First-principles data

cesium hexabromouranate(IV) (Fm-3m), (111) surface, 19.1 Å film; PET-OMat-S (machine-learned potential); surface energy: 0.03 J/m²
Zr$_{6}$NO$_{2}$ (Pnnm); r2SCAN meta-GGA; density of states within about 0.4 eV of the Fermi level: 0.547 states/eV per atom